Computed values

formula; space group; system; theory; remark; result
Zr2NbRh (110); P4/mmm, #123; 4.7 Å thick; HSE06; -; density of states within about 0.2 eV of the Fermi level 0.846 states/eV per atom
VGa3; I4/mmm; -; PBEsol; -; "density of states within about 0.2 eV of the Fermi level 0.247 states/eV per atom; mean Fermi velocity 2.257 10⁵ m/s; shear modulus (Hill average) 90.14 GPa; Young's modulus (Hill average) 219.7 GPa; elastic constant C11 244.7 GPa; elastic constant C12 102.3 GPa"
PdGeBi (100); C2/m, #12; 13.1 Å thick; r2SCAN; -; density of states within about 0.2 eV of the Fermi level 0.370 states/eV per atom
CoNi2; Immm; (001) surface, 14.7 Å film; PBEsol; -; "density of states within about 0.2 eV of the Fermi level 1.048 states/eV per atom; spin polarisation near the Fermi level -70.13 %; largest spin moment on one atom 1.772 μB"
Hf2AlN MAX phase (10-10); -; 13.7 Å thick; PBEsol; -; density of states within about 0.2 eV of the Fermi level 0.541 states/eV per atom
Ti6GeSi2; P-62m, #189; -; PBEsol; -; density of states within about 0.2 eV of the Fermi level 0.606 states/eV per atom
PtBi2; Pnnm; -; vdW-DF-cx; doubtful; density of states within about 0.2 eV of the Fermi level 0.392 states/eV per atom
CaGa3Al; I4mm; (100) surface, 10.8 Å film; r2SCAN; -; density of states within about 0.2 eV of the Fermi level 0.320 states/eV per atom
NbAuAl; P-6m2, #187; -; LDA; -; "density of states within about 0.2 eV of the Fermi level 0.657 states/eV per atom; mean Fermi velocity 2.697 10⁵ m/s"
Sc5SiS5 (100); C2/m, #12; 16.5 Å thick; r2SCAN; -; density of states within about 0.2 eV of the Fermi level 0.330 states/eV per atom
CaLaSi2 (001); Cmcm, #63; 16.4 Å thick; PBEsol; -; density of states within about 0.2 eV of the Fermi level 0.548 states/eV per atom
Hf2NiZnN (100); P4/nmm, #129; 10.2 Å thick; r2SCAN+SOC; -; density of states within about 0.2 eV of the Fermi level 0.487 states/eV per atom